Calculated properties

[r²SCAN + T-matrix and Boltzmann transport] 3C-silicon carbide [F-43m], platinum interstitial defect (Pt_i), q = +2, defect density 1×10²⁰ cm⁻³, RTA at 300 K, without phonon-carrier scattering (remark: this method missed its lab check on dopants that give free carriers; the defect's scattering is probably a little low; may not be converged in the phonon mesh): upper cutoff frequency for 50% of the cumulative phonon thermal conductivity = 5.2 THz, phonon MFP Λ at κ_cum/κ_L = 50% = 98 nm
[r²SCAN + T-matrix and Boltzmann transport] bixbyite In2O3 [Ia-3], interstitial C, charge +4, no free-carrier scattering, 1e20 defects/cm³, 300 K, relaxation-time approximation (remark: this method missed its lab check on dopants that give free carriers; the defect's scattering is probably a little low): upper cutoff frequency for 50% of the cumulative phonon thermal conductivity = 1.2 THz, phonon MFP Λ at κ_cum/κ_L = 50% = 160 nm
[r²SCAN + T-matrix and Boltzmann transport] zinc-blende GeSi [F-43m], phosphorus interstitial defect (P_i), ordered model, q = -1, n_def = 1×10²⁰ cm⁻³, T = 300 K, BTE-RTA without phonon-carrier scattering (remark: this method missed its lab check on dopants that give free carriers; the real, disordered material conducts heat much less well): upper cutoff frequency for 50% of the cumulative phonon thermal conductivity = 2.3 THz, phonon MFP Λ at κ_cum/κ_L = 50% = 89 nm
[PBEsol (partly with r²SCAN force constants) + T-matrix and Boltzmann transport] ZnInGaO4 [R3m], interstitial As, ordered model, charge +3, no free-carrier scattering, 1e20 defects/cm³, 300 K, relaxation-time approximation (remark: the same calculation in r2SCAN missed its lab check on dopants that give free carriers; the defect's scattering is probably a little low; the real, disordered material conducts heat much less well; rough, as an atom is too loosely held to be harmonic): upper cutoff frequency for 50% of the cumulative phonon thermal conductivity = 1.3 THz, phonon MFP Λ at κ_cum/κ_L = 50% = 120 nm
[r²SCAN + T-matrix and Boltzmann transport] C [Fd-3m], Mg on C's site, neutral, 2 unpaired electrons, 1e20 defects/cm³, 300 K, relaxation-time approximation (remark: this method missed its lab check; leaves out scattering by the defect's spin or reorientation; rough, as its spin state depends on the k-points; rough, as a distortion around the defect is nearly unstable; sensitive to a small gap between the defect's levels): upper cutoff frequency for 50% of the cumulative phonon thermal conductivity = 14 THz, phonon MFP Λ at κ_cum/κ_L = 50% = 62 nm
[HSE06 (partly with r²SCAN force constants) + T-matrix and Boltzmann transport] rutile germanium dioxide, tungsten at the germanium position (WGe), q = +1, 1 unpaired spin, defect density 1e20 cm⁻³, RTA at 300 K without phonon-carrier scattering (remark: the same calculation in r2SCAN missed its lab check on dopants that give free carriers; the defect's scattering is probably a little low; leaves out scattering by the defect's spin or reorientation): upper cutoff frequency for 50% of the cumulative phonon thermal conductivity = 3.9 THz, phonon MFP Λ at κ_cum/κ_L = 50% = 50 nm
[HSE06 (partly with r²SCAN force constants) + T-matrix and Boltzmann transport] rutile tin dioxide [P42/mnm], magnesium at the tin position (MgSn), q = -1, 1 unpaired spin, defect density 1e20 cm⁻³, RTA at 300 K without phonon-carrier scattering (remark: the same calculation in r2SCAN missed its lab check on dopants that give free carriers; the defect's scattering is probably a little low; leaves out scattering by the defect's spin or reorientation; the change in the bonds probably reaches beyond the atoms calculated): upper cutoff frequency for 50% of the cumulative phonon thermal conductivity = 2.5 THz, phonon MFP Λ at κ_cum/κ_L = 50% = 73 nm
[r²SCAN + T-matrix and Boltzmann transport] wurtzite ZnO [P63mc], Rh on Zn's site, neutral, 3 unpaired electrons, 1e20 defects/cm³, 300 K, relaxation-time approximation (remark: this method missed its lab check; leaves out scattering by the defect's spin or reorientation): upper cutoff frequency for 50% of the cumulative phonon thermal conductivity = 2.6 THz, phonon MFP Λ at κ_cum/κ_L = 50% = 47 nm